Simulation summary

Within HSE06 hybrid DFT, AgCu2I4 (space group P-42m) (-1% biaxial strain in the (110) plane) is found to have a calculated band gap E_g of 0.0 eV.

AlB2-type MnB2 (space group P6/mmm) (+3.38% shear strain between [1-100] and [0001]) was studied in MACE-MPA-0 (machine-learned potential), where its strain energy per atom equals 4.883 meV per atom and its τ equals 6.466 GPa.